Computed values

compound	system	method	remark	dopant scattering potential for electrons (rms matrix element times cell volume, between states 0.96 Å⁻¹ apart and 0.43 eV from the band edge) [eV Å³]
Sc-substituted GaAs (F-43m, 1.56% Sc occupancy on the Ga site, 3.4×10²⁰ cm⁻³)	periodic array of neutral dopants, at the undoped r2SCAN lattice, no spin-orbit coupling	TASK on r2SCAN geometries	not checked against measurements	57